reaction Mo(N(CH3)2)4(g) + 2 N2H4(g) → Mo(s) + 8 HCN(g) + 12 H2(g) by rev-vdW-DF2 (remark: this method missed its lab check, putting depositions too far uphill) => ΔE_rxn (electronic) 12.69 eV, Gibbs free energy change at 200 °C for gaseous reactants and products each at 1 bar -1.47 eV, Gibbs free energy change at 300 °C for gaseous reactants and products each at 1 bar -3.79 eV, Gibbs free energy change at 400 °C for gaseous reactants and products each at 1 bar -6.13 eV
the reaction Ru(Me-amd)2(CO)2(g) + 7/2 CH3OH(g) → Ru(s) + 11/2 CO(g) + 2 N2(g) + 8 CH4(g), Me-amd: N,N'-dimethylacetamidinate by rev-vdW-DF2 (remark: this method missed its lab check, putting depositions too far uphill) => ΔE_rxn (electronic) 1.25 eV, Gibbs free energy change at 200 °C for gaseous reactants and products each at 1 bar -6.96 eV, Gibbs free energy change at 300 °C for gaseous reactants and products each at 1 bar -8.45 eV, Gibbs free energy change at 400 °C for gaseous reactants and products each at 1 bar -9.92 eV
reaction Rh(CH2CHCHCH2)Cp(g) + 2 HCHO(g) → Rh(s) + 9/2 C2H2(g) + 2 CO(g) + 3 H2(g) by RPBE//rev-vdW-DF2 (remark: this method missed its lab check, putting depositions too far uphill) => ΔE_rxn (electronic) 9.34 eV, Gibbs free energy change at 200 °C for gaseous reactants and products each at 1 bar 3.77 eV, Gibbs free energy change at 300 °C for gaseous reactants and products each at 1 bar 2.80 eV, Gibbs free energy change at 400 °C for gaseous reactants and products each at 1 bar 1.82 eV